Calculated properties

bare anatase TiO2(101), surface Ti atom (bonded to 5 O, and to N of the adsorbate; 0.4 Å below the adsorbate-free surface's top heavy atom) beside the adsorbed product of the step SiMe3(NMe2) → SiMe3* + NMe2*, coverage 0.86 per nm²; r2SCAN+rVV10 (remark: the product may have lower forms); shortest Ti–O bond: 1.94 Å; largest bonded Ti–O distance: 2.16 Å; Ti(surface)-N(adsorbate) bond distance: 1.90 Å
TiN(111), with a full layer of O in the places of the next N, and H on one O in three, surface Ti atom (bonded to 3 O, and to 2 F and N of the adsorbate; 0.9 Å above the adsorbate-free surface's top heavy atom) beside reacted NF3 (split into F2N (on Ti) and F (on Ti)), coverage 1.08 per nm²; r2SCAN+rVV10 (remark: an idealized termination; other products may be lower); shortest Ti–O bond: 1.83 Å; largest bonded Ti–O distance: 2.16 Å; minimum substrate–adsorbate bond length d(Ti–F): 1.81 Å; d_max(Ti–F_ads): 2.20 Å; Ti(surface)-N(adsorbate) bond distance: 2.12 Å
(0001)-oriented α-Al₂O₃ with its surface hydroxylated to 15.3 bridging OH per nm², Ti atom (bonded to 4 O, and to O of the surface) of intact adsorbed Ti(OiPr)4, coverage 0.73 per nm²; r2SCAN+rVV10; shortest Ti–O bond: 1.79 Å; largest bonded Ti–O distance: 1.85 Å; Ti(adsorbate)-O(surface) bond distance: 2.46 Å; perpendicular height above the outermost heavy atom of the adsorbate-free substrate: 2.6 Å